| Compound | Space group | Case | Functional | Remark | WF [eV] |
|---|---|---|---|---|---|
| hafnium nickel silicide HfNiSi2 | P4/nmm | (100) surface, 7.3 Å film | r²SCAN | - | 4.34 |
| Co-Pt compound CoPt2 | I4/mmm | (110) surface, 7.6 Å film | PBEsol | - | 5.37 |
| TiCo6Sn6 | P6/mmm | (10-11) surface, 12.0 Å film | r²SCAN | doubtful | 4.49 |
| Ti-Sn compound Ti3Sn | - | (110) thin film, about 10 Å thick | LDA | - | 4.75 |
| lanthanum bismuth telluride La3Bi2Te | Immm | (001) surface, 13.8 Å film | LDA | - | 3.72 |
| niobium telluride Nb2Te3 | C2/m | (100) surface, 18.6 Å film | optB88-vdW | - | 4.68 |
| Sc3RuCo2Sn3 | P-62m | (10-10) surface, 12.8 Å film | BEEF-vdW | - | 4.16 |
| MnNi2 | I41/amd | (001) surface, 10.8 Å film | PBEsol | - | 4.69 |
| Ba2La4As3N2 | I4/mmm | (101) surface, 9.5 Å film | r²SCAN | - | 2.23 |
| Hf-Pt-Cu-In compound HfPtCuIn | F-43m | (110) surface, 4.6 Å film | HSE06 | - | 4.24 |
| zirconium molybdenum germanide Zr2MoGe2 | P4/mbm | (100) surface, 13.6 Å film | vdW-DF3-opt2 | - | 4.18 |
| K2NbCl2Br4 | C2/m | (001) surface, 5.9 Å film | TM | - | 4.19 |
| niobium molybdenum silicide NbMoSi | Pnma | (001) surface, 16.1 Å film | SCAN+rVV10 | - | 4.56 |
| Hf-V-Ga compound HfVGa | P4/nmm | (100) surface, 5.5 Å film | LDA | - | 4.13 |
| scandium titanium boride Sc2TiB6 | P6/mmm | (10-10) surface, 9.3 Å film | HSE06 | doubtful | 3.71 |
| YbZnSn | P63mc | (10-10) surface, 15.9 Å film | r²SCAN+SOC | doubtful | 4.59 |